Calculated properties

compound & space group & system & functional & remark & vertical optical emission energy, conduction band to defect, charge +2 before capture [eV] & vertical optical transition energy for hole ionization at q = +2 [eV] \\
\hline
HfO2 & Pca21 & Ti on Hf's site, net spin 2 μB at charge +2 and 1 μB at charge +1 & DD-r²SCAN & the same atoms are lower as another defect; such values missed their lab check & 4.63 & 2.25 \\